Computed values

When a Si dangling bond (backed by three Si) near the interface of Al2O3 on Si(001) (0.5 Å into the Si from interface 2, the lower (001) face of Si against Al2O3, total charge 0, reaction: Si• + NH3 → Si-NH2 + H) is calculated with r2SCAN (remark: one path at one site in one model; the bonds that change differ from those named; not checked against measurements), the energy of the transition state relative to the neutral dangling bond alone and NH3 in the gas is 0.54 eV. When an In dangling bond with two As and one O back bonds near the interface between HfO2 and In-terminated InAs(001) (0.3 Å into the InAs from interface 1, the upper cation-terminated (001) face of InAs against HfO2, total charge 0, reaction: In• + NH3 → In-NH2 + H) is calculated with r2SCAN (remark: one path at one site in one model; the released atom ends up bonded, not free; not checked against measurements), the energy of the transition state relative to the neutral dangling bond alone and NH3 in the gas is 1.68 eV and the energy of the final state relative to the neutral dangling bond alone and NH3 in the gas is 0.82 eV.